Calculated properties

1. Ti2Zn [P63/mmc], on the lattice of Ti2Al: HISS calculated band gap 0.00 eV
2. In₂O₃ (indium(III) oxide) [R3m]: r2SCAN (remark: doubtful) average lattice thermal conductivity at room temperature 6.356 W/(m K), lattice thermal conductivity κL along c at room temperature 5.898 W/(m K), isotopically pure lattice thermal conductivity κ_pure at room temperature, averaged over x, y and z 6.360 W/(m K); vs observed: In2O3 (Ia-3): thermal conductivity 10 W/(m K) (300 K); In2O3 (cubic, Ia-3): thermal conductivity 13.09 W/(m K) (single crystal, 298 K)
3. Nb2Si [I4/mcm]: r²SCAN+SOC formation enthalpy -0.64 eV per atom
4. monoclinic WO3 [P21/c], +1% uniaxial strain along [010]: r²SCAN0+SOC (remark: doubtful: the cells may differ in a second way, such as a distortion that only some of them made, so their differences needn't come from the stated change) calculated minimum direct band gap 3.872 eV, strain energy per atom -1.684 meV atom⁻¹, applied uniaxial stress (σ > 0 for tension) -0.371 GPa; vs observed: unstrained WO3 (P21/c): smallest direct gap 3.5 eV (direct optical gap, photoelectrochemical)
5. Sn2 Ti1 Zr5 [I4/mmm]: LDA formation enthalpy -0.40 eV per atom
6. BaSr2ZrAl2O9 [P-3m1]: HSE06 N(E) within ~0.4 eV of EF 0.454 states/eV per atom
7. Ca8SnGeP2 [I4/mmm], at 3 GPa: r²SCAN+SOC N(E) within ~0.4 eV of EF 0.347 states/eV per atom
8. C3 Hf1 Sn2 [P3m1]: HSE06 conduction-band effective mass 0.55 m_0